Calculated properties

| crystal | space group | system | method | a-axis length [Å] | c [Å] | doped-site bond distance d_avg, averaged over the 12 nearest neighbours [Å] | relative variation of the volume per atom [%] |
|---|---|---|---|---|---|---|---|
| La2Rh3Ni | R-3m, rhombohedral | Co replacing Rh (CoRh), 1 in 12 | r2SCAN meta-GGA | 5.454 | 12.51 | 2.861 | -0.981 |